Cl1 H2 Se1 (P1, No. 1); r²SCAN+D3(BJ); lowest optical phonon at the zone centre (negative if imaginary): 34.26 cm⁻¹
Hg1 I4 Li2 (I$\bar{4}$2m, No. 121), 0.5 GPa; r²SCAN; lowest optical phonon at the zone centre (negative if imaginary): 37.12 cm⁻¹; mean electronic relative permittivity: 4.005; long-wavelength refractive index (mean over directions): 2.001
MoPt2-type WPt$_2$, -2.25% uniaxial deformation along [100], cell otherwise fixed; PET-OMAD-S (machine-learned potential); lowest optical phonon at the zone centre (negative if imaginary): 112.7 cm⁻¹
ordered MgTe$_{0.25}$Se$_{0.75}$ (Pm$\bar{3}$m, No. 221), +2% biaxial strain parallel to (111); HSE; lowest optical phonon at the zone centre (negative if imaginary): 53.09 cm⁻¹
A15 V3Si (Pm-3n), -1% uniaxial strain along [110]; r²SCAN; lowest optical phonon at the zone centre (negative if imaginary): 93.18 cm⁻¹
LaCuO2 (P63/mmc); PET-MAD-S 1.6 (machine-learned potential); lowest optical phonon at the zone centre (negative if imaginary): 31.82 cm⁻¹; mean lattice thermal conductivity at 300 K: 12.42 W/(m K); lattice thermal conductivity across the c axis at 300 K: 10.99 W/(m K); lattice thermal conductivity along the c axis at 300 K: 15.27 W/(m K); mean lattice thermal conductivity at 300 K with a single isotope of each element: 12.46 W/(m K)
Cd2 Mg1 S1 Se1 Te1 (Cm, No. 8), +2% biaxial strain parallel to (001); PET-OMat-S+D3(BJ) (machine-learned potential); lowest optical phonon at the zone centre (negative if imaginary): 43.65 cm⁻¹
In3GaSbAs3 (Amm2); SG4; lowest optical phonon at the zone centre (negative if imaginary): 37.16 cm⁻¹
Fe5Al3 (Im-3m); r²SCAN; lowest optical phonon at the zone centre (negative if imaginary): -57.94 cm⁻¹
ordered Ba$_{0.5}$Sr$_{1.5}$MgAs$_2$ (Cm, No. 8); GGA-PBEsol; lowest optical phonon at the zone centre (negative if imaginary): 67.60 cm⁻¹
α-quartz silicon dioxide (P3$_2$21, No. 154); r²SCAN; lowest optical phonon at the zone centre (negative if imaginary): 129.3 cm⁻¹
Sc6YN7 (I4/mmm); PET-OMAD-S (machine-learned potential); lowest optical phonon at the zone centre (negative if imaginary): 107.9 cm⁻¹
B1 Cu1 Hg2 S4 (I$\bar{4}$, No. 82), +1.5% uniaxial deformation along [100], cell otherwise fixed; PET-OMat-S (machine-learned potential); lowest optical phonon at the zone centre (negative if imaginary): 35.37 cm⁻¹
L12 TiPd3 (Pm-3m), +2% biaxial strain in the (001) plane; HSEsol; lowest optical phonon at the zone centre (negative if imaginary): 113.0 cm⁻¹
lanthanum yttriate (Imma, No. 74); GGA-PBEsol; lowest optical phonon at the zone centre (negative if imaginary): -70.51 cm⁻¹
In3 Na1 P2 Te2 (P$\bar{4}$m2, No. 115); LDA; lowest optical phonon at the zone centre (negative if imaginary): 13.06 cm⁻¹
Co4 Ir1 (I4/m, No. 87); PET-OMat-S (machine-learned potential); lowest optical phonon at the zone centre (negative if imaginary): 148.8 cm⁻¹
Au1 Ca2 Mg1 (P4/mmm, No. 123); BLYP; lowest optical phonon at the zone centre (negative if imaginary): 36.63 cm⁻¹
Mn1 Pb4 (Im$\bar{3}$m, No. 229); GGA-PBEsol; lowest optical phonon at the zone centre (negative if imaginary): -33.79 cm⁻¹
ordered Ga$_{0.125}$Al$_{0.875}$N (Cmmm, No. 65); r²SCAN; lowest optical phonon at the zone centre (negative if imaginary): 190.2 cm⁻¹; mean lattice thermal conductivity at 300 K: 34.27 W/(m K); mean lattice thermal conductivity at 300 K with a single isotope of each element: 34.45 W/(m K)
Ga3 P1 Sb2 (P3m1, No. 156), under +3% shear between [0001] and [11$\bar{2}$0]; PET-OMat-S (machine-learned potential); lowest optical phonon at the zone centre (negative if imaginary): 38.74 cm⁻¹
Al6 Ca1 Pd1 (P4/mmm, No. 123), (001) biaxial strain, ε$_∥$ = -2.4%, ε$_⊥$ = 0; HISS; lowest optical phonon at the zone centre (negative if imaginary): 123.4 cm⁻¹
zinc-blende CdSe (F-43m), +3% uniaxial strain along [110], other dimensions held; r²SCAN; lowest optical phonon at the zone centre (negative if imaginary): 152.8 cm⁻¹
Bi1 Li2 O6 Ta1 (R3, No. 146), (0001) biaxial strain, ε$_∥$ = +1.5%, ε$_⊥$ = 0; GGA-PBEsol; lowest optical phonon at the zone centre (negative if imaginary): 142.9 cm⁻¹; mean electronic relative permittivity: 6.262; long-wavelength refractive index (mean over directions): 2.502; birefringence (extraordinary less ordinary index): 0.113
InAl3As3Sb (P3m1); r²SCAN; lowest optical phonon at the zone centre (negative if imaginary): 44.34 cm⁻¹; mean lattice thermal conductivity at 300 K: 25.18 W/(m K); lattice thermal conductivity across the c axis at 300 K: 30.16 W/(m K); lattice thermal conductivity along the c axis at 300 K: 15.22 W/(m K); mean lattice thermal conductivity at 300 K with a single isotope of each element: 25.36 W/(m K)
Al1 La1 Sn2 (P$\bar{3}$m1, No. 164); HSE; lowest optical phonon at the zone centre (negative if imaginary): 55.05 cm⁻¹
ordered Ba$_2$Si$_{0.5}$Ge$_{0.5}$S$_2$Se$_2$ (Pm, No. 6), ε_[010] = +0.75%, uniaxial; GGA-PBEsol; lowest optical phonon at the zone centre (negative if imaginary): 47.68 cm⁻¹; mean electronic relative permittivity: 5.622; long-wavelength refractive index (mean over directions): 2.371
Hg5 Mg2 S1 Te6 (R3m, No. 160); GGA-PBEsol; lowest optical phonon at the zone centre (negative if imaginary): 13.07 cm⁻¹
Cl4 Hg1 Pb1 Tl2 (C2/m, No. 12), -3% biaxial strain parallel to (100); GGA-PBEsol; lowest optical phonon at the zone centre (negative if imaginary): 20.24 cm⁻¹; mean electronic relative permittivity: 5.500; long-wavelength refractive index (mean over directions): 2.345
ordered W$_{0.25}$Mo$_{0.75}$S$_{0.25}$Se$_{1.75}$ (P3m1, No. 156), 3 GPa; r²SCAN+D3(BJ); lowest optical phonon at the zone centre (negative if imaginary): 23.44 cm⁻¹
fluorite-type PtSn$_2$, +1% biaxial strain parallel to (111); HSE; lowest optical phonon at the zone centre (negative if imaginary): 123.9 cm⁻¹
Ag2Na3H5 (C2/m); r²SCAN; lowest optical phonon at the zone centre (negative if imaginary): -507.7 cm⁻¹; mean electronic relative permittivity: 4.010; long-wavelength refractive index (mean over directions): 2.002